{"formula": "GaInScN3", "sg": "Cc", "case": "Ti_Sc defect, 1-in-6 replacement", "xc": "HSE06", "energy of substitution [eV]": 1.5}
{"formula": "Ni4ZrP2", "sg": "P42/mnm", "case": "Nb_Zr defect, 1-in-4 replacement", "xc": "r²SCAN+SOC", "energy of substitution [eV]": 1.4}
{"formula": "Cu4Ni3Co", "sg": "P4mm", "case": "Cd_Cu defect (site 2 of 3), 1-in-16 replacement", "xc": "PET-OMat-S (machine-learned potential)", "energy of substitution [eV]": 0.5}
{"formula": "chalcopyrite CuBS2", "case": "Mn_Cu defect, 1-in-8 replacement", "xc": "HSE06", "remark": "doubtful: it includes the strain energy of another functional's geometry", "energy of substitution [eV]": 0.9}
{"formula": "SnIn12Ca3", "sg": "P4/mmm", "case": "Pb_In defect (site 3 of 5), 1-in-24 replacement", "xc": "r²SCAN", "energy of substitution [eV]": 0.0}
{"formula": "rock-salt GaTe", "sg": "Fm-3m", "case": "S substituting for Te, 1 in 27", "xc": "N12", "remark": "doubtful", "energy of substitution [eV]": -0.2}
{"formula": "ScMgSe2", "sg": "P-3m1", "case": "S_Se defect (next to 3 Mg and 3 Sc), 1-in-18 replacement", "xc": "SevenNet-0 (machine-learned potential)", "energy of substitution [eV]": -0.3}
{"formula": "Ir2Ba4O9", "sg": "P-3m1", "case": "Cl_O defect (5-fold site), 1-in-18 replacement", "xc": "HSE06", "remark": "doubtful: it includes the strain energy of another functional's geometry", "energy of substitution [eV]": -0.2}